| compound | method | Ead of O at 1/4 ML coverage [eV] | adsorbate-induced work function change at 1/4 ML [eV] | energy to exchange the top two layers with adsorbed oxygen [eV per atom] |
|---|---|---|---|---|
| O adsorbed on monolayer Pd on Rh/Ru(0001) | the mean of r2SCAN and BEEF-vdW | -0.815 | 0.79 | -0.087 |